Computed values

- Cd3SeTe2 (Imm2, orthorhombic): GGA-PBEsol formation energy -0.43 eV atom⁻¹
- GaScN2 (P3m1, trigonal): SevenNet-0 (machine-learned potential) volume 13.3 A^3/atom